Calculated properties

B19 PdTi (space group Pmma, No. 51), -2.4% uniaxial strain along [100] by r²SCAN -> longest Ti–neighbour distance in the first coordination sphere 2.996 Å, mean transverse normal strain 0.912 %
NiTa2TiSi4 (space group Pmm2, No. 25), at 1.5 GPa by PBEsol -> longest Ti–neighbour distance in the first coordination sphere 2.875 Å, (V − V0)/V0 -0.926 %
Al6WTi (space group C2/m, No. 12), +1% uniaxial strain along [100] by r²SCAN -> longest Ti–neighbour distance in the first coordination sphere 2.874 Å, mean transverse normal strain -0.181 %
NiW2TiSi4 (space group Pm, No. 6), -1.2% uniaxial strain along [010] by r²SCAN -> longest Ti–neighbour distance in the first coordination sphere 2.691 Å
VTi3N4 (space group Cmmm, No. 65), -0.75% biaxial strain in the (001) plane by r²SCAN -> longest Ti–neighbour distance in the first coordination sphere 2.104 Å, εzz (z normal to the (001) plane) 0.464 %
B19 AuTi, at 2.5 GPa by PBEsol -> longest Ti–neighbour distance in the first coordination sphere 2.910 Å, (V − V0)/V0 -1.551 %
TiAgCu3Te4 (space group I222, No. 23) by r²SCAN -> longest Ti–neighbour distance in the first coordination sphere 3.118 Å
TiHf2Te6 (space group C2/m, No. 12), -2% biaxial strain in the (100) plane by r2SCAN+D3(BJ) -> longest Ti–neighbour distance in the first coordination sphere 2.799 Å, εzz (z normal to the (100) plane) 1.665 %
TiCdBaSe4 (space group P21/m, No. 11), -1% biaxial strain in the (100) plane by r²SCAN -> longest Ti–neighbour distance in the first coordination sphere 2.391 Å, εzz (z normal to the (100) plane) 0.783 %
Al6W2Ti (space group C222, No. 21), at 9 GPa by r²SCAN -> longest Ti–neighbour distance in the first coordination sphere 2.780 Å, (V − V0)/V0 -5.363 %
AlTiO3 (space group Pnma, No. 62) by r²SCAN -> longest Ti–neighbour distance in the first coordination sphere 2.282 Å
Ti2Co3NiSiGe3 (space group P1), +2% uniaxial strain along [100] by r²SCAN -> longest Ti–neighbour distance in the first coordination sphere 3.220 Å, mean transverse normal strain -0.499 %
Ti2TaSe6 (space group C2/m, No. 12), -2.4% biaxial strain in the (001) plane by r2SCAN+D3(BJ) -> longest Ti–neighbour distance in the first coordination sphere 2.587 Å, εzz (z normal to the (001) plane) 2.792 %
Ti3Se4 (space group C2/m, No. 12), at 6 GPa by PBEsol -> longest Ti–neighbour distance in the first coordination sphere 2.641 Å, (V − V0)/V0 -6.005 %
Al2Ti (space group Pmmn, No. 59), -0.75% biaxial strain in the (001) plane by r²SCAN -> longest Ti–neighbour distance in the first coordination sphere 3.061 Å, εzz (z normal to the (001) plane) 0.441 %
brookite (titania), +1.5% biaxial strain in the (001) plane by r²SCAN -> longest Ti–neighbour distance in the first coordination sphere 2.049 Å, εzz (z normal to the (001) plane) -1.439 %